DFT results

r2SCAN predicts that MgZr2Ir5B2 (P4/mbm) has a mean imaginary dielectric constant ε₂ due to interband transitions at wavelengths of 800 to 2500 nm of 20.

r²SCAN shifted to the HSE06 gap + spin-orbit coupling gives Rb2YScTe4 (P2/m, No. 10) a calculated excess of the optical onset over the energy gap of 0.61 eV, a photon energy hν at the 10 per micron onset of direct absorption of 2.46 eV, a 589 nm absorption coefficient due to k-conserving transitions of 1.2 per μm and a limiting efficiency of a 0.5-micrometre-thick solar cell based on the direct absorption spectrum of 16.2 %.

r2SCAN gives RaVS3 (Cmc2_1, No. 36) a mean Bader basin volume V_Bader of Ra of 30.2 Å^3, a mean Bader basin volume V_Bader of V of 9.2 Å^3 and a mean Bader basin volume V_Bader of S of 27.4 Å^3.

r2SCAN predicts that Zr5TiN6 (C2/m, No. 12) has a single-crystal elastic constant C44 of 185 GPa, a single-crystal elastic constant C55 of 181 GPa, a single-crystal elastic constant C66 of 153 GPa, a single-crystal elastic constant C15 of -40.4 GPa, a single-crystal elastic constant C25 of 36.8 GPa and a single-crystal elastic constant C35 of -0.2 GPa.

r2SCAN predicts that BiMnPa2O8 (I-4, No. 82) has an effective mass of electrons in the (001) plane of 6.5 m_0 and a m_e*[001] of 24 m_0.

r²SCAN+rVV10 predicts that C14H8Cl4K2O5 (C2/c, No. 15) has an incompressibility of 18 GPa.

r2SCAN predicts that PaNpO4 (R-3m, No. 166) has an effective hole mass parallel to the ab plane of 12 m_0 and a m*_h,∥c of 7.1 m_0.

r2SCAN gives RhTi2Se4 (C2/m, No. 12) an EFG tensor eigenvalue V_zz for Rh of 4.36 ×10²¹ V/m², a η_Q(Rh) of 0.82, an EFG tensor eigenvalue V_zz for Ti of -1.43 ×10²¹ V/m², a η_Q(Ti) of 0.46, a Ti quadrupolar coupling constant C_Q (absolute value) of 8.56 MHz and a highest Ti NQR frequency of 1.80 MHz.